Simulation summary

formula  symmetry  theory  remark  ΔH_mix relative to Li2O (P42/mnm) and Na2O (P42/mnm) [meV atom⁻¹]
NaLiO  Cmmm  MACE-MPA-0+D3(BJ) (machine-learned potential)  doubtful: the cell and its end members may not have kept one structure  31.90